With r²SCAN+rVV10, we obtain for C$_{23}$H$_{34}$O$_3$ (space group P1) a gap slope with pressure of -25.6 meV/GPa, a computed gap slope with log volume of 0.32 eV, a computed least direct gap slope with log volume of 0.08 eV and a hydrostatic bulk modulus of 12.4 GPa.
With r²SCAN+rVV10, we obtain for Na$_4$AgBr$_5$ (sodium silver bromide) (space group Immm) a gap slope with pressure of 39.5 meV/GPa, a computed gap slope with log volume of -1.11 eV, a computed least direct gap slope with log volume of -2.19 eV and a hydrostatic bulk modulus of 28.1 GPa.
With DFT-r2SCAN, we obtain for BaMgH4 (space group Cmcm) a gap slope with pressure of -34.7 meV/GPa, a computed gap slope with log volume of 1.27 eV, a computed least direct gap slope with log volume of 1.45 eV and a hydrostatic bulk modulus of 36.6 GPa.
Calculations on Hg(NO$_3$)I (space group Pnma) with r²SCAN+rVV10 yield a gap slope with pressure of -170 meV/GPa, a computed gap slope with log volume of 2.56 eV and a hydrostatic bulk modulus of 15.0 GPa.
Calculations on trigonal Mn$_3$B$_7$O$_{13}$F boracite with r²SCAN+U yield a gap slope with pressure of -8.7 meV/GPa, a computed gap slope with log volume of 1.19 eV, a computed least direct gap slope with log volume of 0.95 eV, a log moment slope with log volume of 0.03 and a hydrostatic bulk modulus of 137 GPa.
With r²SCAN+rVV10, we obtain for AgAuF$_5$ (silver gold fluoride) (space group C2/c) a gap slope with pressure of -94.6 meV/GPa, a computed gap slope with log volume of 2.33 eV, a computed least direct gap slope with log volume of 1.41 eV, a log moment slope with log volume of 1.58 and a hydrostatic bulk modulus of 24.6 GPa.
Calculations on Sr2InTaO6 (space group C2/m) with DFT-r2SCAN yield a gap slope with pressure of 44.0 meV/GPa, a computed gap slope with log volume of -7.10 eV, a computed least direct gap slope with log volume of -7.10 eV and a hydrostatic bulk modulus of 161 GPa.
With DFT-r2SCAN, we obtain for Tl$_2$Re$_3$S$_6$ (thallium rhenium sulfide) (space group C2/c) a gap slope with pressure of -43.8 meV/GPa, a computed gap slope with log volume of 1.85 eV, a computed least direct gap slope with log volume of 1.76 eV and a hydrostatic bulk modulus of 42.3 GPa.
With r²SCAN+U, we obtain for GaCrTaO$_6$ (gallium chromium tantalum oxide) (space group P4$_2$nm) a gap slope with pressure of 5.9 meV/GPa, a computed gap slope with log volume of -1.42 eV, a computed least direct gap slope with log volume of -1.51 eV, a log moment slope with log volume of 0.79 and a hydrostatic bulk modulus of 241 GPa.
With DFT-r2SCAN, we obtain for TmCuS$_2$ (thulium copper sulfide) (space group Pnma) (remark: 4f levels left out) a gap slope with pressure of -18.2 meV/GPa, a computed gap slope with log volume of 1.47 eV, a computed least direct gap slope with log volume of 0.71 eV and a hydrostatic bulk modulus of 81.1 GPa.
Calculations on Ag$_4$TeO$_5$ (space group I4/m) with DFT-r2SCAN yield a gap slope with pressure of -20.8 meV/GPa, a computed gap slope with log volume of 1.80 eV, a computed least direct gap slope with log volume of 0.48 eV and a hydrostatic bulk modulus of 86.4 GPa.
Calculations on C$_{16}$H$_{12}$N$_2$O (space group P1) with r²SCAN+rVV10 yield a gap slope with pressure of -59.8 meV/GPa, a computed gap slope with log volume of 0.61 eV, a computed least direct gap slope with log volume of 0.58 eV and a hydrostatic bulk modulus of 10.2 GPa.
Calculations on Yb$_2$TeO$_6$ (space group P321) with DFT-r2SCAN yield a gap slope with pressure of 8.7 meV/GPa, a computed gap slope with log volume of -1.24 eV, a computed least direct gap slope with log volume of -1.22 eV, a log moment slope with log volume of 0.02 and a hydrostatic bulk modulus of 143 GPa.
Calculations on Ag$_3$ZrF$_7$ (silver zirconium fluoride) (space group Cm) with DFT-r2SCAN yield a gap slope with pressure of -62.0 meV/GPa, a computed gap slope with log volume of 2.39 eV, a computed least direct gap slope with log volume of 1.47 eV and a hydrostatic bulk modulus of 38.5 GPa.
With DFT-r2SCAN, we obtain for Pb$_3$Cu$_3$(PO$_4$)$_4$ (space group C2/c) a gap slope with pressure of 10.3 meV/GPa, a computed gap slope with log volume of -0.69 eV, a computed least direct gap slope with log volume of -0.85 eV, a log moment slope with log volume of 0.07 and a hydrostatic bulk modulus of 66.6 GPa.
With r²SCAN+U+rVV10, we obtain for Na$_3$MoCl$_6$ (sodium molybdenum chloride) (space group P$\bar{3}$1c) a gap slope with pressure of 4.2 meV/GPa, a computed gap slope with log volume of -0.10 eV, a computed least direct gap slope with log volume of -0.15 eV, a log moment slope with log volume of 0.03 and a hydrostatic bulk modulus of 23.7 GPa.
With DFT-r2SCAN, we obtain for RhGeSbO$_6$ (space group P$\bar{3}$1c) a gap slope with pressure of 19.0 meV/GPa, a computed gap slope with log volume of -3.95 eV, a computed least direct gap slope with log volume of -4.26 eV and a hydrostatic bulk modulus of 208 GPa.
With DFT-r2SCAN, we obtain for Ba$_7$SiO$_4$(BO$_3$)$_3$Br (space group P6$_3$mc) a gap slope with pressure of 37.7 meV/GPa, a computed gap slope with log volume of -2.64 eV, a computed least direct gap slope with log volume of -2.64 eV and a hydrostatic bulk modulus of 70.0 GPa.
With r²SCAN+rVV10, we obtain for KSc(C2O4)2·2H2O (space group P6222) a gap slope with pressure of 21.6 meV/GPa, a computed gap slope with log volume of -1.00 eV, a computed least direct gap slope with log volume of -0.17 eV and a hydrostatic bulk modulus of 46.4 GPa.
With DFT-r2SCAN, we obtain for La$_2$Cu$_2$O$_2$TeSe (space group P4mm) a gap slope with pressure of -13.3 meV/GPa, a computed gap slope with log volume of 1.01 eV, a computed least direct gap slope with log volume of 1.01 eV and a hydrostatic bulk modulus of 75.4 GPa.
Calculations on ThI2Cl2 (space group C2/m, no. 12) with r²SCAN+rVV10 yield a gap slope with pressure of -63.5 meV/GPa, a computed gap slope with log volume of 0.86 eV, a computed least direct gap slope with log volume of -0.17 eV and a hydrostatic bulk modulus of 13.6 GPa.
With r²SCAN+rVV10, we obtain for P$_3$N$_3$Br$_3$F$_3$ (space group Cmc2$_1$) a gap slope with pressure of 34.1 meV/GPa, a computed gap slope with log volume of -0.37 eV, a computed least direct gap slope with log volume of -0.40 eV and a hydrostatic bulk modulus of 10.9 GPa.
Calculations on La$_2$O$_2$(SeO$_4$) (space group C2/c) with DFT-r2SCAN yield a gap slope with pressure of 1.8 meV/GPa, a computed gap slope with log volume of -0.20 eV, a computed least direct gap slope with log volume of -0.16 eV and a hydrostatic bulk modulus of 109 GPa.
Calculations on ZnFeSi2O6 (space group C2/c) with r²SCAN+U yield a gap slope with pressure of -25.0 meV/GPa, a computed gap slope with log volume of 2.10 eV, a computed least direct gap slope with log volume of 2.08 eV, a log moment slope with log volume of 0.01 and a hydrostatic bulk modulus of 84.1 GPa.